First-principles data

compound; space group; system; theory; result
CpH adsorbed on bare Rh(111); -; coverage 1.01 per nm², intact; r2SCAN+rVV10; "Bader charge on the adsorbate (net, positive for electron loss) -0.15 e; Φ(with adsorbate) − Φ(without adsorbate) -0.88 eV"
Sr3Al2Sn2; Immm; r2SCAN structure, axes a < b < c; LAK; "ρ₀λ product along a (constant mean free path approximation) 30.1 ×10⁻¹⁶ Ω m²; ρ₀λ product along b (constant mean free path approximation) 36.5 ×10⁻¹⁶ Ω m²; ρ₀λ product along c (constant mean free path approximation) 304 ×10⁻¹⁶ Ω m²; ρ×λ figure of merit (constant mean free path, from the isotropic average of the conductivity tensor) 47.0 ×10⁻¹⁶ Ω m²"